1. C (space group Fd-3m), Cd on C's site, charge -1, spin 1/2, about C3v symmetry, nucleus: C with 4 C at 1.49 to 1.56 Å, 1.49 Å from the atom with the most spin, mean of 3 alike: HSE isotropic ¹³C hyperfine coupling a -19.8 MHz, axial ¹³C hyperfine coupling b (A∥ = a + 2b) 1.01 MHz, net spin on the atom (in its Voronoi cell) -0.002 electrons, net s spin on the atom (in its PAW sphere) -0.003 electrons, net p spin on the atom (in its PAW sphere) -0.010 electrons
2. 4H-SiC, Cd-for-Si substitution, 4H polytype, charge 0, spin 1, on the hexagonal site of Si, about Cs symmetry, nucleus: C with 4 Si at 1.88 to 1.89 Å, 2.89 Å from the atom with the most spin, mean of 2 alike: HSE isotropic ¹³C hyperfine coupling a 5.50 MHz, axial ¹³C hyperfine coupling b (A∥ = a + 2b) 4.17 MHz, net spin on the atom (in its Voronoi cell) 0.071 electrons, net s spin on the atom (in its PAW sphere) 0.003 electrons, net p spin on the atom (in its PAW sphere) 0.044 electrons